compound & space group & system & theory & lowest optical phonon frequency at Γ (imaginary shown as negative) [cm^-1] \\
\hline
tungsten(IV) sulfide & #194 & +1% uniaxial strain parallel to [11-20] & PBE+D3(BJ) & 28.68 \\